Calculated properties

When MnRh5B2 [Immm] is calculated with r²SCAN, the C11 is 297 GPa, the C12 is 132 GPa, the C13 is 205 GPa, the C22 is 424 GPa, the C23 is 148 GPa and the C33 is 300 GPa.

When VFeB4 [P6/mmm] is calculated with r²SCAN, the C11 is 630 GPa, the C12 is 140 GPa, the C13 is 120 GPa, the C33 is 253 GPa and the C44 is 129 GPa.

We ran r²SCAN+rVV10 on C12H14BrCuN2 [P-1] and found that its C11 is 16.6 GPa, its C12 is 9.3 GPa, its C13 is 13.3 GPa, its C22 is 30.0 GPa, its C23 is 12.0 GPa and its C33 is 24.5 GPa.

When C10H9ClN4S [P-1] is calculated with r²SCAN+rVV10, the C11 is 19.5 GPa, the C12 is 9.6 GPa, the C13 is 11.6 GPa, the C22 is 12.5 GPa, the C23 is 10.7 GPa and the C33 is 21.1 GPa.

When ZrTi2Pd4As4 [Pm] is calculated with r²SCAN, the C11 is 163 GPa, the C12 is 104 GPa, the C13 is 96.2 GPa, the C22 is 198 GPa, the C23 is 120 GPa and the C33 is 244 GPa.

When NaBrO2·3H2O [P-1] is calculated with r²SCAN+rVV10, the C45 is -0.5 GPa, the C46 is 1.2 GPa and the C56 is 1.9 GPa.

When K2Li2PaSe4 [C2/m] is calculated with r²SCAN+rVV10, the C11 is 68.6 GPa, the C12 is 14.3 GPa, the C13 is 17.5 GPa, the C22 is 73.4 GPa, the C23 is 17.4 GPa and the C33 is 52.1 GPa.

When C14H8CuF4N4O4 [P-1] is calculated with r²SCAN+rVV10, the C44 is 8.5 GPa, the C55 is 6.5 GPa, the C66 is 23.7 GPa, the C14 is 2.6 GPa, the C15 is 0.8 GPa and the C16 is 22.8 GPa.